DFT results

formula; case; functional; remark; log10 of the net rate per site in s⁻¹, ignoring competing reactions (150 °C); log10 of the net rate per site in s⁻¹, ignoring competing reactions (250 °C); log10 of the net rate per site in s⁻¹, ignoring competing reactions (350 °C)
a-SiO₂ slab with 4.1 surface OH per nm²; "reaction O-H* + Hf(NO3)4 → O-Hf(NO3)3* + HNO3 at a full inhibitor layer of acetic acid (bound by AcOH + OH* → C2H3O2* + H2O; 3.4 per nm²), 1.45 nm² periodic slab, gas held at 10 Pa"; transition-state theory on HSE06-D3(BJ)//r2SCAN+rVV10; "not checked against measurements; one patch of a glass that a learned potential made; the slab has a lower form; with estimated vibrations"; -9.4; -8.3; -7.6